Computed values

With r2SCAN, we obtain for a Ga atom (bonded to 4 O; 3.24 Å from the defect) at an O vacancy with one H 4.2 Å away (charge -1; as H on metal; the missing O was bonded to 2 In, 1 Ga and 1 Zn; the metals nearest to the vacant site are In at 1.6 Å, In at 2.0 Å, Zn at 2.2 Å, Ga at 3.3 Å and Ga at 3.4 Å) in amorphous-phase InGaZnO4 (remark: not checked against measurements; a learned potential made the glass; metals trap two of the electrons, and in HSE06 such forms are almost never as stable as charge +1; without the cell's charged background, about 0.2 eV higher per unit of positive charge; with the core hole its sign may differ) a Ga 1s binding energy shift in the initial-state approximation, relative to the Ga mean in the pristine film of -0.10 eV and an initial-state Ga 1s core-level binding energy shift relative to the same atom in the defect-free structure of 0.16 eV. Calculations on a Ga atom (neighbours O at 1.83, 1.86, 1.90 and 1.93 Å; nearest metal Ga at 2.95 Å; 3.47 Å from the defect) at interstitial H (charge +1; as a hydroxyl; nearest metals Ga at 2.4 Å, Ga at 2.5 Å, Ga at 2.9 Å, Ga at 3.1 Å and Zn at 3.3 Å) in a-Ga-Zn-O (cation ratio Ga:Zn = 5:1) with r2SCAN (remark: not checked against measurements; a learned potential made the glass; without the cell's charged background, about 0.2 eV higher per unit of positive charge; with the core hole its sign may differ) yield a Ga 1s binding energy shift in the initial-state approximation, relative to the Ga mean in the pristine film of 0.76 eV and an initial-state Ga 1s core-level binding energy shift relative to the same atom in the defect-free structure of 0.41 eV.